compound; space group; functional; result
monoclinic La6Bi5Sb; C2/m; r²SCAN+rVV10; elastic constant (C46) 18.5 GPa
orthorhombic HgP2; Pna21; r²SCAN; "elastic constant (C44) 41.8 GPa; elastic constant (C55) 36.9 GPa; elastic constant (C66) 37.7 GPa"
orthorhombic BaIn2Se2S2; Cccm; r²SCAN+rVV10; "elastic constant (C11) 91.2 GPa; elastic constant (C12) 18.2 GPa; elastic constant (C13) 20.0 GPa; elastic constant (C22) 47.8 GPa; elastic constant (C23) 19.4 GPa; elastic constant (C33) 51.7 GPa"
monoclinic VMoO2; Pc; r²SCAN+U; "elastic constant (C11) 394 GPa; elastic constant (C12) 114 GPa; elastic constant (C13) 123 GPa; elastic constant (C22) 197 GPa; elastic constant (C23) 79.2 GPa; elastic constant (C33) 238 GPa"
orthorhombic Fe2NiPd6; Fmmm; r²SCAN; "elastic constant (C44) 91.6 GPa; elastic constant (C55) 82.3 GPa; elastic constant (C66) 97.0 GPa"
SrMg2InGa; I4mm; r²SCAN; "elastic constant (C11) 68.9 GPa; elastic constant (C12) 20.5 GPa; elastic constant (C13) 32.1 GPa; elastic constant (C33) 68.1 GPa; elastic constant (C44) 30.4 GPa; elastic constant (C66) 27.6 GPa"
tetragonal LaNi2SnP; P4/nmm; r²SCAN; "elastic constant (C11) 166 GPa; elastic constant (C12) 92.4 GPa; elastic constant (C13) 76.5 GPa; elastic constant (C33) 166 GPa; elastic constant (C66) 45.0 GPa"
monoclinic Ta4Pd3Te16; C2/m; r²SCAN+rVV10; elastic constant (C46) -10.8 GPa
orthorhombic V3SiC; Cmcm; r²SCAN; "elastic constant (C44) 105 GPa; elastic constant (C55) 159 GPa; elastic constant (C66) 183 GPa"
tetragonal FePt8; I4/mmm; r²SCAN; "elastic constant (C11) 389 GPa; elastic constant (C12) 171 GPa; elastic constant (C13) 223 GPa; elastic constant (C33) 340 GPa; elastic constant (C44) 112 GPa; elastic constant (C66) 63.1 GPa"
Ba3ZnIn; Cmcm; r²SCAN+rVV10; "elastic constant (C44) 9.5 GPa; elastic constant (C55) 11.7 GPa; elastic constant (C66) 9.5 GPa"
BiFeO(AsO4); P-1; r²SCAN+U; "elastic constant (C45) 8.1 GPa; elastic constant (C46) 8.0 GPa; elastic constant (C56) 5.1 GPa"